First-principles data

According to HSE06+D3, Zn3BeTe4 (space group P-43m, #215) has a calculated E_gap of 2.76 eV. At the r²SCAN+rVV10 level, Ca3Al3N5 (space group P-1, #2) shows a calculated E_gap of 3.17 eV.